First-principles data

[LDA] orthorhombic FrCuO (Cmcm, orthorhombic), (100) facet, film 15.2 angstroms in thickness: electron affinity (EA) = 2.13 eV
[rev-vdW-DF2] orthorhombic Cd₂HgS₂Se (Imm2, orthorhombic), (010) facet, film 8.4 angstroms in thickness: electron affinity (EA) = 4.69 eV
[r²SCAN+D3(BJ)-ATM] monoclinic ordered LiBr₀.₅I₀.₅ (Cm, monoclinic), (010) facet, film 8.6 angstroms in thickness: electron affinity (EA) = 1.72 eV
[HISS] orthorhombic KLiCu₂Cl₄ (I222, orthorhombic), (001) facet, film 12.0 angstroms in thickness: electron affinity (EA) = 2.27 eV
[r2SCAN] monoclinic KHgS (C2/m, monoclinic), (001) facet, film 7.1 angstroms in thickness: electron affinity (EA) = 1.79 eV
[r2SCAN] K2Hg2AsSb (P3m1), (11-20) surface, 4.7 Å film: electron affinity (EA) = 2.21 eV
[PBEsol+D3(BJ)] orthorhombic Al₂BAs₃ (Imm2, orthorhombic), (100) facet, film 11.2 angstroms in thickness: electron affinity (EA) = 4.40 eV
[r2SCAN] monoclinic ordered GaP₀.₇₅Sb₀.₂₅ (Cm, monoclinic), (010) facet, film 7.9 angstroms in thickness: electron affinity (EA) = 4.02 eV
[LDA] monoclinic Hf₂ZrSe₆ (C2/m, monoclinic), 2D sheet, 1 ML: electron affinity (EA) = 5.32 eV
[r2SCAN] Ba3GeO (Pnma), (001) surface, 7.4 Å film: electron affinity (EA) = 1.53 eV
[HISS] MoSTe, 2D sheet: electron affinity (EA) = 3.89 eV
[mBEEF] orthorhombic zinc monoselenide (ZnSe) (Pmmn, orthorhombic), (010) facet, film 6.1 angstroms in thickness: electron affinity (EA) = 3.82 eV [measured: ZnSe (cubic, F-43m): electron affinity = 4.09 eV]
[r2SCAN] hexagonal KVSe₂ (P6₃/mmc, hexagonal), (11-20) facet, film 6.9 angstroms in thickness (remark: doubtful: the cells may differ in a second way, such as a distortion that only some of them made, so their differences needn't come from the stated change): electron affinity (EA) = 2.74 eV
[PBEsol] tetragonal KNaLaNbO₅ (P4/nmm, tetragonal), (100) facet, film 5.8 angstroms in thickness: electron affinity (EA) = 2.13 eV
[HSE06] Na2PdH6 (Fm-3m), (111) surface, 16.7 Å film: electron affinity (EA) = 2.28 eV
[HISS+SOC] monoclinic ordered InP₀.₅Sb₀.₅ (Cm, monoclinic), (010) facet, film 10.9 angstroms in thickness: electron affinity (EA) = 3.86 eV
[PBEsol] monoclinic Ca₂CuF₈ (C2/m, monoclinic), (100) facet, film 4.4 angstroms in thickness: electron affinity (EA) = 6.09 eV
[PBEsol] RbIO2F2 (Pca21), (100) surface, 12.7 Å film: electron affinity (EA) = 2.27 eV
[rVV10] LaH2I (R-3m), sheet, 1 layer: electron affinity (EA) = 3.98 eV
[HISS+SOC] Cd2ZnTe3 (C2), (100) surface, 13.5 Å film: electron affinity (EA) = 3.58 eV
[r2SCAN] trigonal MgZn₃S₃Se (P3m1, trigonal), (11-20) facet, film 9.7 angstroms in thickness: electron affinity (EA) = 3.23 eV
[r2SCAN] monoclinic K₄ThO₄ (C2/m, monoclinic), (010) facet, film 7.5 angstroms in thickness: electron affinity (EA) = 1.08 eV
[HSE06] Ge3SSeTe (Cm), (010) surface, 4.0 Å film: electron affinity (EA) = 3.72 eV
[r2SCAN] orthorhombic Na₂PtSe₂ (Cmc2₁, orthorhombic), (100) facet, film 7.4 angstroms in thickness: electron affinity (EA) = 3.31 eV